SiO2(101) (α-cristobalite, 4.9 single silanols/nm²), reaction O-GaMe2* + Me2NNH2 → O-GaMe(NHNMe2)* + CH4 (co-reactant's ligand exchange; following O-H* + GaMe3 → O-GaMe2* + CH4; the grafted Ga is bonded to one O and one OH of the surface), 1.63 nm² cell by r²SCAN+rVV10 (remark: not checked against measurements; includes a rearrangement of the surface) -> ΔE_ads of the pre-reaction complex (negative when bound) -1.29 eV